First-principles data

At the r²SCAN ΔSCF on r²SCAN+rVV10 geometries level, a surface N atom (bonded to 2 H and 2 Si; donating 2 H bonds to N; 1.4 Å below the adsorbate-free surface's top heavy atom) beside the adsorbed product of the step N-H* + TaCl5 → N-TaCl4* + HCl on NH2/NH-terminated β-Si3N4(0001) with 6.0 NH2 nm⁻² and 6.0 NH nm⁻² (coverage 0.67 per nm²) (remark: its lab check passed, but had no case like this; the product may have lower forms) shows a core-level N 1s binding energy (from the vacuum level of the adsorbate-free surface, calibrated to one measured line) of 403.00 eV, a core-level N 1s binding-energy shift (relative to the substrate's own line) of 2.58 eV, an initial-state part of the N 1s shift (relative to the substrate's own line) of 2.10 eV and a final-state (screening) part of the N 1s shift (relative to the substrate's own line) of 0.48 eV.
At the r²SCAN ΔSCF on r²SCAN+rVV10 geometries level, a surface N atom (bonded to 5 Ta, and to Mo of the adsorbate; 0.6 Å below the adsorbate-free surface's top heavy atom) beside reacted MoOCl4 (split into Cl4Mo (on N and Ta) and O (on Ta)) on bare cubic TaN(100), distorted (coverage 0.65 per nm²) (remark: its lab check passed, but had no case like this; the thin slab distorts; the surface is metastable, as it has a lower form; the slab is probably too thin, so it may be 0.4 eV off; other products may be lower) shows a core-level N 1s binding energy (from the Fermi level, calibrated to one measured line) of 398.08 eV, a core-level N 1s binding-energy shift (relative to the substrate's own line) of -0.34 eV, an initial-state part of the N 1s shift (relative to the substrate's own line) of -0.43 eV and a final-state (screening) part of the N 1s shift (relative to the substrate's own line) of 0.09 eV.
At the PBEsol ΔSCF on HSE06 geometries level, an added N atom (bonded to 2 H at 1.01 Å and 1 C at 1.43 Å; 0.6 Å into the amorphous SiO2 from the interface at the Si face (0001) of 4H-SiC) at a regular C-C bond with added NH (charge 0; 0.1 Å into the 4H-SiC from the interface at the Si face (0001) of 4H-SiC) in a stack of 4H-SiC/SiO2 heterostructure formed on the polar faces (model no. 4) (remark: atoms' shifts narrowly missed their lab check; one small model of the interface; a bond of the stack has broken; the named bond stays whole, and another breaks) shows a core-level N 1s binding energy (from the valence band maximum of 4H-SiC, calibrated to one measured line) of 397.34 eV.
According to r²SCAN ΔSCF on r²SCAN+rVV10 geometries, an N atom (bonded to 3 Si, and to Hf of the surface) of intact adsorbed trisilylamine on amorphous HfO2 bearing 6.7 fluorine atoms per square nanometer (coverage 0.84 per nm²) (remark: its lab check passed, but had no case like this; one small patch, and a learned potential made the glass; the surface is metastable, as it has a lower form) has a core-level N 1s binding energy (from the vacuum level of the adsorbate-free surface, calibrated to one measured line) of 404.51 eV.
At the PBEsol ΔSCF on r²SCAN+rVV10 geometries level, an N atom (bonded to 2 C and W, and to Ti of the surface) of intact adsorbed W(NtBu)2(NMe2)2 on clean C54 TiSi2(001) surface (coverage 0.64 per nm²) (remark: its lab check passed, but had no case like this; the thin slab distorts; the surface is metastable, as it has a lower form; partly dissociated, with a bond stretched by over 18%; a bond of the surface opens) shows a core-level N 1s binding energy (from the Fermi level, calibrated to one measured line) of 398.16 eV.
At the PBEsol ΔSCF on r²SCAN+rVV10 geometries level, an N atom (in H3N2; bonded to H and N, and to 2 Cu of the surface) of the adsorbed product of the step N2H4 → NHNH2* + H* (N2H4 dissociates at a bond to H) on adsorbate-free Cu(111) (coverage 1.14 per nm²) (remark: the product may have lower forms) shows a core-level N 1s binding energy (from the Fermi level, calibrated to one measured line) of 398.77 eV.
According to r²SCAN ΔSCF on r²SCAN+rVV10 geometries, an N atom (in C10H24N3O3W; bonded to 2 C and W) of the adsorbed product of the step O-W(NtBu)2(NMe2)* + O3 → O-W(NtBu)2(NMeCH2-OOOH)* (earlier: W(NtBu)2(NMe2)2 binds at O-H and loses NMe2 as HNMe2) on α-cristobalite SiO2(101) with 4.9 single silanols per nm² (coverage 0.61 per nm²) (remark: its lab check passed, but had no case like this; the product may have lower forms) has a core-level N 1s binding energy (from the vacuum level of the adsorbate-free surface, calibrated to one measured line) of 404.20 eV.
According to r²SCAN ΔSCF on r²SCAN+rVV10 geometries, an N atom (bonded to 2 C, and to Pt of the surface) of intact adsorbed pyridine on adsorbate-free Pt(111) (coverage 0.94 per nm²) (remark: its lab check passed, but had no case like this) has a core-level N 1s binding energy (from the Fermi level, calibrated to one measured line) of 397.88 eV.
According to r²SCAN ΔSCF on r²SCAN+rVV10 geometries, an N atom (in C16H41HfN4; bonded to 2 C and Hf; N-C 1.45 to 1.46 Å, N-Hf 2.06 Å; one of 2 alike) of reacted Hf(NEt2)4 (turned into C16H41HfN4 (with H from the slab, on O)) on monoclinic ZrO2(-111) hydroxylated to 4.5 bridged OH groups/nm² (coverage 0.56 per nm²) (remark: its lab check passed, but had no case like this; other products may be lower) has a core-level N 1s binding energy (from the vacuum level of the adsorbate-free surface, calibrated to one measured line) of 401.88 eV.
At the PBEsol ΔSCF on r²SCAN+rVV10 geometries level, an N atom (in C8H25HfN4; bonded to 2 C and Hf, and to Ge of the surface) of reacted Hf(NMe2)4 (turned into C8H26HfN4O (with H2O from the slab, on Ge and O)) on Ge(100)-(2×1):H,OH with one of each on every dimer and all OH along the same edge of the row (coverage 0.78 per nm²) (remark: its lab check passed, but had no case like this; other products may be lower) shows a core-level N 1s binding energy (from the vacuum level of the adsorbate-free surface, calibrated to one measured line) of 403.38 eV.
At the PBEsol ΔSCF on r²SCAN+rVV10 geometries level, an N atom (in NH2; bonded to 2 H, and to 2 Rh of the surface) of the adsorbed product of the step NH3 → NH2* + H* (NH3 dissociates at a bond to H) on adsorbate-free Rh(111) (coverage 1.01 per nm²) (remark: the product may have lower forms) shows a core-level N 1s binding energy (from the Fermi level, calibrated to one measured line) of 398.20 eV.
At the PBEsol ΔSCF on r²SCAN+rVV10 geometries level, an N atom (bonded to N and O) of intact adsorbed N2O on pristine anatase TiO2(101) (coverage 0.86 per nm²) (remark: less sure, as electrons probably drifted into a level that the hole pulls down) shows a core-level N 1s binding energy (from the vacuum level of the adsorbate-free surface, calibrated to one measured line) of 410.96 eV.
According to r²SCAN ΔSCF on r²SCAN+rVV10 geometries, an N atom (bonded to 2 C, and to Si of the surface) of intact adsorbed pyridine on Si(111), with one F on each top Si atom (coverage 0.87 per nm²) (remark: an idealized termination) has a core-level N 1s binding energy (from the vacuum level of the adsorbate-free surface, calibrated to one measured line) of 407.00 eV.
According to HSE06 ΔSCF on r²SCAN+rVV10 geometries, an N atom (in C6H18AlN3; bonded to 2 C and Al; one of 2 alike) of reacted Al(NMe2)3 (inserted into a surface Ge-Si bond) on Si0.5Ge0.5(100)(2×1) surface with one hydrogen atom bonded to each end of every dimer (coverage 0.82 per nm²) (remark: its lab check passed, but had no case like this; one random arrangement of the alloy; other products may be lower) has a core-level N 1s binding energy (from the vacuum level of the adsorbate-free surface, calibrated to one measured line) of 402.06 eV.
At the r²SCAN ΔSCF on r²SCAN+rVV10 geometries level, an N atom (in FN; bonded to F, and to O of the surface) of reacted NF3 (split into FN (on O) and 2 × F (on Zn)) on pristine wurtzite ZnO(10-10) (coverage 0.75 per nm²) (remark: its lab check passed, but had no case like this; other products may be lower; less sure, as electrons probably drifted into a level that the hole pulls down; functionals disagree widely) shows a core-level N 1s binding energy (from the vacuum level of the adsorbate-free surface, calibrated to one measured line) of 407.80 eV.
At the r²SCAN ΔSCF on r²SCAN+rVV10 geometries level, an N atom (in C8H20N2Si; bonded to H, C and Si) of reacted SiH2(NHtBu)2 (split into C8H20N2Si (on O and Ru) and 2 × H (on Ru)) on (2×2)-O/Ru(0001) (0.25 ML, hcp hollow) (coverage 0.57 per nm²) (remark: its lab check passed, but had no case like this; other products may be lower) shows a core-level N 1s binding energy (from the Fermi level, calibrated to one measured line) of 397.62 eV.